1. Mg2Si5N8 [Cc]: HSE06 hybrid DFT formation energy -1.17 eV per atom